Simulation summary

| formula | symmetry | case | method | computed E$_g$ [eV] |
|---|---|---|---|---|
| chalcopyrite CuBSe$_2$ | - | at 12 GPa | DFT (r2SCAN) | 1.49 |
| orthorhombic CH$_3$SiNO | Pnma | on the lattice of CH3GeNO | r2SCAN+rVV10 | 6.14 |
| trigonal Pt$_2$PdNi$_3$ | P3m1 | - | DFT (PBEsol) | 0.00 |
| triclinic C$_{27}$H$_{20}$OSe$_2$ | P$\bar{1}$ | - | HSE06+D3 | 2.50 |
| orthorhombic Au$_2$AlGaSe$_4$ | I222 | - | HSE06+D3(BJ) | 1.58 |
| Cd2Sn3O8 | C2/m | - | DFT (r2SCAN) | 1.83 |
| tetragonal Ti$_3$Cu$_4$ | I4/mmm | -1.2% biaxial strain in the (001) plane | DFT (r2SCAN) | 0.00 |
| monoclinic Ti$_3$NbMn$_4$ | C2/m | - | hybrid DFT (HSE06) | 0.00 |
| tetragonal LaYMgAl | P4mm | on the lattice of LaYAgAl | DFT (LDA) | 0.00 |
| rhombohedral RuZrWN$_2$ | R3m | - | DFT (r2SCAN) | 0.00 |
| monoclinic Ba$_2$Os$_3$O$_8$ | C2/m | - | hybrid DFT (HSE06) | 0.00 |
| rhombohedral TiNb$_3$W$_3$Al | R3 | -0.75% uniaxial strain along [11-20] | hybrid DFT (HSE06) | 0.00 |